Within r²SCAN, In2TiO5 in Pnma (at 600 K) is found to have a lattice thermal conductivity (k_L) of 3.0 W/mK, a lattice thermal conductivity without isotope scattering of 3.0 W/mK, a lattice thermal conductivity κ_L for 100 nm grains of 2.5 W/mK, a thermal diffusivity due to phonons of 0.93 mm²/s, a volumetric heat capacity at constant volume of 3.24 MJ/(m³ K) and a C_v-weighted anharmonic phonon linewidth as % of frequency of 7.6.
Within r²SCAN, ZnGaON in Pmc21 (at 600 K) is found to have a phonon thermal conductivity along the a axis of 18 W/mK, a phonon thermal conductivity along b of 15 W/mK and a lattice part of the thermal conductivity along c of 17 W/mK.
Ba3BiO3Cl3 in Pnma (T/K = 300) was studied in r2SCAN+rVV10, where its lattice thermal conductivity (k_L) equals 0.96 W/mK, its lattice thermal conductivity without isotope scattering equals 0.97 W/mK, its lattice thermal conductivity κ_L for 100 nm grains equals 0.78 W/mK, its thermal diffusivity due to phonons equals 0.64 mm²/s, its volumetric heat capacity at constant volume equals 1.50 MJ/(m³ K) and its C_v-weighted anharmonic phonon linewidth as % of frequency equals 3.5.
Hf2SeS3 in P-3m1 (at 300 K) was studied in r2SCAN+rVV10, where its lattice thermal conductivity (k_L) equals 9.1 W/mK, its lattice thermal conductivity without isotope scattering equals 9.1 W/mK, its lattice thermal conductivity κ_L for 100 nm grains equals 4.5 W/mK, its thermal diffusivity due to phonons equals 5.5 mm²/s, its volumetric heat capacity at constant volume equals 1.64 MJ/(m³ K) and its C_v-weighted anharmonic phonon linewidth as % of frequency equals 2.8.
huntite-type TmAl3(BO3)4 (T/K = 600) was studied in r²SCAN, where its lattice thermal conductivity (k_L) equals 5.0 W/mK, its lattice thermal conductivity without isotope scattering equals 5.0 W/mK, its lattice thermal conductivity κ_L for 100 nm grains equals 4.5 W/mK, its thermal diffusivity due to phonons equals 1.3 mm²/s, its volumetric heat capacity at constant volume equals 3.85 MJ/(m³ K) and its C_v-weighted anharmonic phonon linewidth as % of frequency equals 2.5.
Within r²SCAN, Ba3Ge6O9N4 in P3 (T/K = 300) is found to have a phonon thermal conductivity along the a axis of 1.8 W/mK, a phonon thermal conductivity along b of 1.8 W/mK and a lattice part of the thermal conductivity along c of 1.3 W/mK.
LBO (LiB3O5) in Pna21 (at 300 K) was studied in r²SCAN, where its lattice thermal conductivity (k_L) equals 5.7 W/mK, its lattice thermal conductivity without isotope scattering equals 5.8 W/mK, its lattice thermal conductivity κ_L for 100 nm grains equals 4.1 W/mK, its thermal diffusivity due to phonons equals 2.3 mm²/s, its volumetric heat capacity at constant volume equals 2.42 MJ/(m³ K) and its C_v-weighted anharmonic phonon linewidth as % of frequency equals 1.6. Experiment gives LiB3O5 (Pna21) a thermal conductivity of 3.6 W/(m K) (single crystal, direction-dependent).
GeTeSe in C2/m (T/K = 300) was studied in r2SCAN+rVV10, where its lattice thermal conductivity (k_L) equals 2.3 W/mK, its lattice thermal conductivity without isotope scattering equals 2.3 W/mK, its lattice thermal conductivity κ_L for 100 nm grains equals 2.0 W/mK, its thermal diffusivity due to phonons equals 1.7 mm²/s, its volumetric heat capacity at constant volume equals 1.37 MJ/(m³ K) and its C_v-weighted anharmonic phonon linewidth as % of frequency equals 2.7.
Within r²SCAN, YPS4 in I41/acd (at 600 K) is found to have a phonon thermal conductivity along the a axis of 0.93 W/mK, a phonon thermal conductivity along b of 0.93 W/mK and a lattice part of the thermal conductivity along c of 1.0 W/mK.
Within r²SCAN, MgMnVS4 in Imm2 (T/K = 300) (remark: metallic, and in good metals electrons carry most of the heat; the lattice part leaves out scattering by electrons, so may be too high) is found to have a lattice thermal conductivity (k_L) of 5.1 W/mK, a lattice thermal conductivity without isotope scattering of 5.1 W/mK, a lattice thermal conductivity κ_L for 100 nm grains of 3.1 W/mK, a thermal diffusivity due to phonons of 2.6 mm²/s, a volumetric heat capacity at constant volume of 1.94 MJ/(m³ K) and a C_v-weighted anharmonic phonon linewidth as % of frequency of 1.7.
Within r²SCAN, Mn2Ga5 in P4/mbm (at 600 K) (remark: metallic, and in good metals electrons carry most of the heat; by PBEsol, their part is 21 W/(m K) at 300 K; the lattice part leaves out scattering by electrons, so may be too high) is found to have a lattice thermal conductivity (k_L) of 2.5 W/mK, a lattice thermal conductivity without isotope scattering of 2.5 W/mK, a lattice thermal conductivity κ_L for 100 nm grains of 2.3 W/mK, a thermal diffusivity due to phonons of 0.91 mm²/s, a volumetric heat capacity at constant volume of 2.75 MJ/(m³ K) and a C_v-weighted anharmonic phonon linewidth as % of frequency of 3.8.
Within r2SCAN+rVV10, K6CoS4 in P63mc (T/K = 300) is found to have a phonon thermal conductivity along the a axis of 1.4 W/mK, a phonon thermal conductivity along b of 1.4 W/mK and a lattice part of the thermal conductivity along c of 1.5 W/mK.
Ba2Zr3S8 in C2/m (at 300 K) was studied in r2SCAN+rVV10, where its phonon thermal conductivity along the a axis equals 2.1 W/mK, its phonon thermal conductivity along b equals 2.1 W/mK and its lattice part of the thermal conductivity along c equals 3.1 W/mK.
Within r2SCAN+rVV10, TbH2Br in R-3m (T/K = 600) is found to have a lattice thermal conductivity (k_L) of 3.8 W/mK, a lattice thermal conductivity without isotope scattering of 3.8 W/mK, a lattice thermal conductivity κ_L for 100 nm grains of 3.1 W/mK, a thermal diffusivity due to phonons of 1.8 mm²/s, a volumetric heat capacity at constant volume of 2.14 MJ/(m³ K) and a C_v-weighted anharmonic phonon linewidth as % of frequency of 5.2.
Within r²SCAN, Gd2Si2O7 in C2/m (T/K = 600) is found to have a lattice thermal conductivity (k_L) of 3.0 W/mK, a lattice thermal conductivity without isotope scattering of 3.0 W/mK, a lattice thermal conductivity κ_L for 100 nm grains of 2.5 W/mK, a thermal diffusivity due to phonons of 1.1 mm²/s, a volumetric heat capacity at constant volume of 2.73 MJ/(m³ K) and a C_v-weighted anharmonic phonon linewidth as % of frequency of 4.8.
Within r2SCAN+U, Fe2TiO5 in Cmcm (at 600 K) is found to have a lattice thermal conductivity (k_L) of 4.7 W/mK, a lattice thermal conductivity without isotope scattering of 4.7 W/mK, a lattice thermal conductivity κ_L for 100 nm grains of 3.5 W/mK, a thermal diffusivity due to phonons of 1.4 mm²/s, a volumetric heat capacity at constant volume of 3.34 MJ/(m³ K) and a C_v-weighted anharmonic phonon linewidth as % of frequency of 7.0.
Na4TlIn3O8 in R-3m (T/K = 300) was studied in r²SCAN, where its phonon thermal conductivity along the a axis equals 7.1 W/mK, its phonon thermal conductivity along b equals 7.1 W/mK and its lattice part of the thermal conductivity along c equals 3.7 W/mK.
RbDyO2 in R-3m (T/K = 300) was studied in r²SCAN, where its phonon thermal conductivity along the a axis equals 9.8 W/mK, its phonon thermal conductivity along b equals 9.8 W/mK and its lattice part of the thermal conductivity along c equals 4.3 W/mK.
Within r²SCAN, 15R-SiC (T/K = 600) is found to have a lattice thermal conductivity (k_L) of 140 W/mK, a lattice thermal conductivity without isotope scattering of 150 W/mK, a lattice thermal conductivity κ_L for 100 nm grains of 62 W/mK, a thermal diffusivity due to phonons of 42 mm²/s, a volumetric heat capacity at constant volume of 3.33 MJ/(m³ K) and a C_v-weighted anharmonic phonon linewidth as % of frequency of 0.37.
Within r2SCAN+U, MnCrGeO6 in P42nm (T/K = 600) is found to have a lattice thermal conductivity (k_L) of 11 W/mK, a lattice thermal conductivity without isotope scattering of 11 W/mK, a lattice thermal conductivity κ_L for 100 nm grains of 8.3 W/mK, a thermal diffusivity due to phonons of 2.8 mm²/s, a volumetric heat capacity at constant volume of 4.00 MJ/(m³ K) and a C_v-weighted anharmonic phonon linewidth as % of frequency of 2.4.
Within r2SCAN+rVV10, CrTeSe4 in C2/m (T/K = 300) is found to have a phonon thermal conductivity along the a axis of 3.5 W/mK, a phonon thermal conductivity along b of 13 W/mK and a lattice part of the thermal conductivity along c of 11 W/mK.
Within r2SCAN+rVV10, RbHoSe2 in R-3m (at 600 K) is found to have a phonon thermal conductivity along the a axis of 1.9 W/mK, a phonon thermal conductivity along b of 1.9 W/mK and a lattice part of the thermal conductivity along c of 1.1 W/mK.
SrGaAsO in P63mc (T/K = 600) was studied in r²SCAN, where its phonon thermal conductivity along the a axis equals 4.9 W/mK, its phonon thermal conductivity along b equals 4.9 W/mK and its lattice part of the thermal conductivity along c equals 2.3 W/mK.
Within r2SCAN+rVV10, ZnBeTe2 in P-4m2 (T/K = 300) is found to have a lattice thermal conductivity (k_L) of 21 W/mK, a lattice thermal conductivity without isotope scattering of 23 W/mK, a lattice thermal conductivity κ_L for 100 nm grains of 9.3 W/mK, a thermal diffusivity due to phonons of 14 mm²/s, a volumetric heat capacity at constant volume of 1.49 MJ/(m³ K) and a C_v-weighted anharmonic phonon linewidth as % of frequency of 0.50.